Calculated properties

When a ferroelectric o-phase (Pca21) Hf₀.₅Zr₀.₅O₂ (001) layer between two grounded Ti-terminated TiN (111) contacts (8 cation planes thick, ordered alloy, rock-salt TiN strained to fit the film, abrupt single-domain model, polarization counted from cubic fluorite, polarized from bottom to top, with one added H atom between cation planes 2 and 3 from the bottom, one per 79 Å², neutral cell) is calculated with PBEsol with a finer k-mesh on r2SCAN+rVV10 geometries (remark: not checked against measurements; the defect may be spread over several sites; the film became distorted at an interface), the E_f of the added H vs. H₂ at 0 K (uncorrected) is 0.70 eV.